First-principles data

monoclinic C₄CrMoW₂ [Cm, monoclinic] / DFT (PBEsol) / atomic volume: 9.8 Å³ per atom
monoclinic CdMn₂Se₄Zn [Pm, monoclinic] / DFT (PBE) (remark: not the ground state) / mass per unit volume: 4.783 g/cm³ / mean nearest-neighbour distance: 2.539 Å / lattice parameter a: 7.246 Å / lattice parameter b: 4.201 Å / unit cell dimension c: 7.312 Å / interaxial angle β in the conventional cell: 109.7 degrees